{"formula": "gas-phase reaction CoCp(CO)(PH3) → CoCp(CO) + PH3", "xc": "PBE0-D3(BJ)", "Co-P internuclear distance to the outgoing ligand in the undissociated reactant [angstrom]": 2.092, "Wiberg-Mayer bond order to the leaving group (total)": 0.66, "relaxed force constant of the bond that breaks [N/m]": 210, "Σq_Bader over the atoms of the leaving ligand, reactant state [e]": 0.15, "bond snapping energy (electronic, unrelaxed fragments) [kJ/mol]": 119}
{"formula": "iridium interstitial in amorphous W₄N", "case": "relaxed from the largest voids, site-averaged", "xc": "RPBE on r2SCAN geometries", "remark": "not checked against measurements; a learned potential made the glass", "solution energy referenced to bulk Ir [eV]": 0.07}